Calculated properties

Task: estimate the r²SCAN result for Hf2SnPtSe8 (space group P3m1) (remark: doubtful: it includes the strain energy of another functional's geometry).
Answer: heat of formation -1.00 eV/atom

Q: What does r²SCAN give for La2TaNb3Au4 (space group C222)?
A: The heat of formation is -0.18 eV/atom.

Q: What does HSE give for SrCaNCl (space group R-3m)?
A: The heat of formation is -1.53 eV/atom.

Task: estimate the HSE result for TiCu4Al (space group F-43m) (remark: doubtful: it includes the strain energy of another functional's geometry).
Answer: heat of formation -0.06 eV/atom

Task: estimate the PBEsol+D3(BJ) result for SrBaZnN2 (space group I4mm) (remark: doubtful: it includes the strain energy of another functional's geometry).
Answer: heat of formation -0.60 eV/atom

Task: estimate the TM result for Rb2NaNbO4 (space group I-42m).
Answer: heat of formation -2.13 eV/atom

Task: estimate the MACE-MPA-0 (machine-learned potential) result for Y2ScAg3O6 (space group C2/m).
Answer: heat of formation -2.39 eV/atom

Task: estimate the rev-vdW-DF2 result for Ti2AuB2 (space group Cmmm) (remark: doubtful: it includes the strain energy of another functional's geometry).
Answer: heat of formation -0.79 eV/atom